* Sn3TiS6Se2 in No. 8, under biaxial strain of +2.4% in the (001) plane: PET-MAD-S 1.6+D3(BJ) (machine-learned potential) E(ε) − E(0) 8.262 meV/atom, direction-averaged in-plane stress σip (positive for tension) 2.295 GPa
* Fe9CoPt2 in P2/m, +1.2% shear strain between [001] and [010]: PET-OMat-S (machine-learned potential) E(ε) − E(0) 0.505 meV/atom, shearing stress 1.062 GPa
* AlIn2Sc2N5 in No. 12, ε = +1.5% along [010], all other strain components zero: PBEsol E(ε) − E(0) 2.813 meV/atom, uniaxial stress (+ tensile, − compressive) 5.566 GPa
* sinoite (disilicon dinitride oxide), under biaxial strain of -2% in the (010) plane: PET-OMat-S (machine-learned potential) E(ε) − E(0) 10.19 meV/atom, direction-averaged in-plane stress σip (positive for tension) -6.585 GPa
* NbLaBa2O6 in No. 12, uniaxial strain ε = -1.5% along [001]: PET-OMAD-S (machine-learned potential) E(ε) − E(0) 1.397 meV/atom, uniaxial stress (+ tensile, − compressive) -1.833 GPa
* BiSnSbTe4, free-standing 2D crystal, uniaxial strain of +3% in the sheet plane, transverse to the shortest primitive vector: PET-OMat-S (machine-learned potential) E(ε) − E(0) 3.748 meV/atom, uniaxial stress as force per unit width (positive for tension) 1.633 N/m
* Ga5AlN3Sb3 in Pm, -1% biaxial strain in the (010) plane: MACE-MPA-0 (machine-learned potential) E(ε) − E(0) 0.609 meV/atom, direction-averaged in-plane stress σip (positive for tension) -0.423 GPa
* Cd6S5Se in P3m1, +0.8% biaxial strain in the (10-10) plane: Stillinger-Weber (force field) E(ε) − E(0) 1.292 meV/atom, direction-averaged in-plane stress σip (positive for tension) 1.021 GPa
* Cu2H2OS in No. 6, ε_biax = +1.6% in the (001) plane, all other strains zero: PBE E(ε) − E(0) 1.755 meV/atom, direction-averaged in-plane stress σip (positive for tension) 1.746 GPa
* InCuGa2O4 in P-6m2, +1.12% shear strain between [0001] and [11-20]: SevenNet-l3i5+D3(BJ) (machine-learned potential) E(ε) − E(0) 0.096 meV/atom, shearing stress 0.229 GPa
* CoNi6Cu in P4/mmm, -0.8% uniaxial strain along [001]: EAM (force field) E(ε) − E(0) 0.280 meV/atom, uniaxial stress (+ tensile, − compressive) -1.003 GPa
* Ge2N2O in No. 44, uniaxial strain ε = +3% along [010]: PET-MAD-S 1.6 (machine-learned potential) E(ε) − E(0) 6.254 meV/atom, uniaxial stress (+ tensile, − compressive) 4.848 GPa
* Ta2O5 (ditantalum pentoxide) in No. 59, under biaxial strain of +3% in the (100) plane: PET-OMat-S+D3(BJ) (machine-learned potential) (remark: doubtful) E(ε) − E(0) 25.33 meV/atom, direction-averaged in-plane stress σip (positive for tension) 8.729 GPa
* NbZr2Hf2N5 in No. 160, under biaxial strain of -4.5% in the (0001) plane: SevenNet-0 (machine-learned potential) E(ε) − E(0) 46.96 meV/atom, direction-averaged in-plane stress σip (positive for tension) -14.72 GPa
* Mn6ScGe6 in No. 191, uniaxial strain ε = +3% along [1-100]: PET-OMat-S (machine-learned potential) E(ε) − E(0) 8.902 meV/atom, uniaxial stress (+ tensile, − compressive) 6.578 GPa
* θ-Al2Cu in I4/mcm, +2% biaxial strain in the (001) plane: PET-OMat-S (machine-learned potential) E(ε) − E(0) 5.787 meV/atom, direction-averaged in-plane stress σip (positive for tension) 3.113 GPa
* Ti2PbBaO6 in No. 38, ε_biax = +1.5% in the (001) plane, all other strains zero: PET-OMAD-S+D3(BJ) (machine-learned potential) E(ε) − E(0) 6.328 meV/atom, direction-averaged in-plane stress σip (positive for tension) 5.317 GPa
* Hf5CN4 in R-3m, -2% uniaxial strain along [0001]: SevenNet-l3i5 (machine-learned potential) E(ε) − E(0) 4.276 meV/atom, uniaxial stress (+ tensile, − compressive) -5.737 GPa
* Pt3NiGe2Si2 in Pm, +2.4% biaxial strain in the (001) plane: PET-OMat-S (machine-learned potential) E(ε) − E(0) 11.37 meV/atom, direction-averaged in-plane stress σip (positive for tension) 4.724 GPa
* In4O4SeS in P-6m2, +1% biaxial strain in the (0001) plane, other dimensions held: LDA E(ε) − E(0) 2.485 meV/atom, direction-averaged in-plane stress σip (positive for tension) 2.908 GPa
* SnGeS2Se2 in No. 6, ε = +2.4% along [001], all other strain components zero: LDA E(ε) − E(0) 5.125 meV/atom, uniaxial stress (+ tensile, − compressive) 3.088 GPa
* Ag3AuCu2Sn2 in Pm, -1.5% biaxial strain in the (010) plane: PET-MAD-S 1.6 (machine-learned potential) E(ε) − E(0) 2.138 meV/atom, direction-averaged in-plane stress σip (positive for tension) -1.270 GPa
* Cu6SbAsS8 in Pm, +2.4% biaxial strain in the (100) plane, other dimensions held: PBE (remark: doubtful) E(ε) − E(0) 10.23 meV/atom
* AgLi2Sb in No. 63, ε_biax = +2.4% in the (001) plane, all other strains zero: PBE E(ε) − E(0) 4.449 meV/atom, direction-averaged in-plane stress σip (positive for tension) 1.456 GPa